{"compound": "amorphous InGaZnO4 (cooled at 3 K/ps)", "system": "In atom (bonded to 5 O at 2.03 to 2.30 Å), defect-free, quenched sample 8", "method": "r²SCAN", "remark": "such values missed their lab check, which had only other elements; a learned potential made the glass", "quadrupole coupling C_Q of ¹¹⁵In [MHz]": -267, "field-gradient asymmetry η": 0.46}
{"compound": "Ge(100)-(2×1), with one OH and one H on each dimer, and every OH on the same side of the row", "system": "band of the scissor of CH2 bonded to C and N (mixed with the antisymmetric deformation of CH3 bonded to C; antisymmetric deformation of CH3 bonded to N; 3 modes per cell) at the reacting site after the step O-H* + Hf(NEtMe)4 → O-Hf(NEtMe)3* + HNEtMe, 1.3 nm² cell", "method": "r2SCAN+rVV10", "remark": "the product may have lower forms", "harmonic wavenumber of the band's lowest mode [cm-1]": 1487, "harmonic wavenumber of the band's highest mode [cm-1]": 1504}
{"compound": "non-crystalline SiO2 carrying 4.1 Si-CH3 terminations per nm² of surface", "system": "F atom (in C5H2F6O2; bonded to C; one of 6 alike) of reacted hexafluoroacetylacetone (enol) (turned into C6H5F6O2 (with CH3 from the slab, on Si)), adsorbate coverage of 0.69 per nm²", "method": "r2SCAN ΔSCF on r2SCAN+rVV10 geometries", "remark": "its lab check passed, but had no case like this; one small patch, and a learned potential made the glass; other products may be lower", "core-level F 1s binding energy (from the vacuum level of the adsorbate-free surface, calibrated to one measured line) [eV]": 693.14}
{"compound": "shorted metal-insulator-metal capacitor with IrAl(110) electrodes and a wurtzite AlN(0001) dielectric", "system": "film thickness 8 cation planes, CsCl-type IrAl electrodes strained to the film, sharp interfaces, single domain, plane index increasing in the direction of P", "method": "r2SCAN+rVV10", "remark": "not checked against measurements; the electrode is strained by up to 5.8%", "density of states at the Fermi level in cation plane 1 [per eV per cation]": 0.0043, "density of states at the Fermi level in cation plane 2 [per eV per cation]": 0.00053, "density of states at the Fermi level in cation plane 3 [per eV per cation]": 5e-05, "density of states at the Fermi level in cation plane 4 [per eV per cation]": 1e-05, "density of states at the Fermi level in cation plane 5 [per eV per cation]": 3.4e-05, "density of states at the Fermi level in cation plane 6 [per eV per cation]": 0.00028}
{"compound": "pristine W(110)", "system": "surface W atom (bonded to 10 W, and to C of the adsorbate; 0.1 Å above the adsorbate-free surface's top heavy atom; one of 3 alike) beside reacted AlMe2(OiPr) (split into C4H10AlO (on W) and CH3 (on W)), adsorbate coverage of 0.88 per nm²", "method": "RPBE ΔSCF on r2SCAN+rVV10 geometries", "remark": "its lab check passed, but had no case like this; other products may be lower", "core-level W 4f7/2 binding energy (from the Fermi level, calibrated to one measured line) [eV]": 31.26, "core-level W 4f7/2 binding-energy shift (relative to the substrate's own line) [eV]": -0.13}
{"compound": "the second transition state in the aqueous cleavage of the Si-Si bond of Si(OH)F2-SiH3 (a cluster model of silicon) by OH⁻", "system": "3 further explicit waters, etchant at 1 mol/L, associative path; at this point: Si-Si breaks and H transfer", "method": "ωB97M-V/SMD//B3LYP-D4", "Si-Si Wiberg bond order (bond to the leaving group)": 0.24, "intrinsic atomic orbital charge on the central Si [e]": 1.96, "intrinsic atomic orbital charge on the leaving Si [e]": -0.24}
{"compound": "substitutional titanium (Ti_Ga) with additional hydrogen near the a-Al2O3/a-InGaZnO4 heterointerface", "system": "d_int = 2.2 Å (in a-InGaZnO4, from interface #1)", "method": "r²SCAN", "remark": "one site in one model; this method missed its lab check", "O-H bond length (charge state +2) [Å]": 0.984, "harmonic O-H stretch wavenumber (charge state +2) [cm-1]": 3340, "anharmonic O-H stretch wavenumber (charge state +2) [cm-1]": 3033, "harmonic O-D stretch wavenumber (charge state +2) [cm-1]": 2431, "anharmonic O-D stretch wavenumber (charge state +2) [cm-1]": 2271}
{"compound": "AlMe3 adsorbed on hydroxylated α-Al2O3(0001), with 5.1 terminal OH and 5.1 bridging OH per nm²", "system": "undissociated, 0.73 molecules/nm²", "method": "ωB97M-V//r2SCAN+rVV10", "remark": "not checked against measurements", "adsorption energy (against half a free Al2Me6 molecule) [eV]": -0.93}
{"compound": "gaseous Lu(OH)2", "system": "name: dihydroxolutetium", "method": "ωB97M-V without VV10//ωB97X-D3(BJ)", "remark": "not checked against measurements", "mean static electronic polarizability [Å³]": 13.8}
{"compound": "cubic yttria", "space_group": "Ia-3, cubic", "system": "Mg_Y center, Wyckoff 24d, CN = 6 (O), d_avg = 2.28 Å, optimal growth conditions for incorporation, μ_Mg = μ_Mg(element) + (-4.85 eV), μ_Y = μ_Y(element) + (-8.04 eV)", "method": "r2SCAN with HSE06 band edges + a polaron self-interaction correction", "remark": "not checked against measurements", "formation energy with Fermi level at valence band top (charge 0) [eV]": 2.33}
{"compound": "a free-standing (001) film of 12 cation layers cut from tetragonal (P42/nmc) ZrO2", "system": "indexed on a 3.6 × 3.6 × 5.2 Å cell, bare", "method": "r2SCAN on r2SCAN+rVV10 geometries", "remark": "not checked against measurements", "surface energy (mean of both faces) [J/m²]": 1.38, "energy relative to the bulk monoclinic (P21/c) phase [meV per cation]": 265.5, "energy of the crystal that it was cut from relative to the bulk monoclinic (P21/c) phase [meV per cation]": 79.8, "magnitude of the difference between its faces' vacuum levels [eV]": 0.00}
{"compound": "CH2CHC adsorbed on Sc/Si-terminated ScSi(010) (axes c < a < b)", "method": "r2SCAN+rVV10//rev-vdW-DF2", "remark": "the same calculation in rev-vdW-DF2 missed its lab check", "formation energy (against CH4(g) and H2(g)) [eV]": 3.64}
{"compound": "Rh (rhodium metal)", "space_group": "Fm-3m, cubic", "system": "diffusion of interstitial Br, Br2 pressure of 1 bar, dilute limit assumed, compound phases excluded", "method": "r2SCAN + harmonic transition-state theory", "remark": "not checked against measurements; the small cell strains the interstitial, raising its energy; the small cell strains the saddle, raising its energy", "log10 of the permeability in atoms/(m s) (100 °C)": -95.1, "log10 of the permeability in atoms/(m s) (400 °C)": -44.8, "log10 of the permeability in atoms/(m s) (800 °C)": -21.4}
{"compound": "Cu (copper)", "space_group": "Fm-3m, cubic", "system": "(301) face, vicinal to (100), no surface reconstruction", "experiment": "Cu (fcc, Fm-3m): work function = 4.4 eV (polycrystal)", "method": "GGA-PBEsol", "remark": "not checked against measurements", "work function [eV]": 4.49}
{"compound": "amorphous Ga2O3", "system": "O atom (neighbours Ga at 1.85 Å (which has 3 O), Ga at 1.91 Å (5 O), Ga at 1.95 Å (5 O); 2.91 Å from the defect) at an O vacancy (charge +1; the missing O was bonded to 3 Ga; nearest metals Ga at 1.7 Å, Ga at 2.0 Å, Ga at 2.3 Å, Ga at 3.1 Å and Ga at 3.6 Å)", "method": "HSE06 on r2SCAN geometries", "remark": "not checked against measurements; a learned potential made the glass; this form is never the stable one in HSE06", "isotropic ¹⁷O hyperfine coupling [MHz]": -49.9, "principal ¹⁷O hyperfine value (smallest in size) [MHz]": -38.6, "principal ¹⁷O hyperfine value (middle in size) [MHz]": -38.7, "principal ¹⁷O hyperfine value (largest in size) [MHz]": -72.4}
{"compound": "β-Si3N4(0001) (NH2: 6.0 nm⁻², NH: 6.0 nm⁻²)", "system": "band of the antisymmetric N-H stretch of weakly hydrogen-bonded NH2 bonded to Si (2 modes per cell) at the reacting site before the step N-H* + SiMe3Cl → N-SiMe3* + HCl, slab model with a cell area of 1.5 nm²", "method": "rev-vdW-DF2", "mean length of the stretching bonds [Å]": 1.021}